Calculations on the band of the Si-O stretch of O bonded to Mo and Si (mixed with the Mo-O stretch of O bonded to Mo and Si; one mode per cell) at the reacting site after the step MoO2Cl2 → MoO2Cl* + Cl* on clean silicon (100) surface with p(2×2) dimer buckling (1.2 nm² cell) with r2SCAN+rVV10 (remark: the product may have lower forms) yield a wave number (harmonic) of 780 cm-1.